Simulation summary

compound & symmetry & system & functional & calculated Eg [eV] \\
\hline
tetragonal CsAgO & I4/mmm & starting from the I4/m structure & HSE06@PBE & 2.95 \\
Mg2ZrSiO6 & R3 & on the lattice of Mg2TiSiO6 & PBE+U & 4.91 \\